Simulation summary

BaRuCl₆ in R3̄m by r2SCAN+rVV10 -> D_calc 3.74 g/cm3, decomposition energy (negative if stable) 34 meV per atom, cohesive energy 3.71 eV per atom
Sr7V2O11 in I4/mmm by r2SCAN+U -> formation energy from the elements -2.99 eV per atom
ThAuAl in F4̄3m by DFT-r2SCAN -> volume 25.8 Å3/atom
VCl3 in P-1 by r2SCAN+U+rVV10 -> magnetic moment per atom 0.00 Bohr magnetons per atom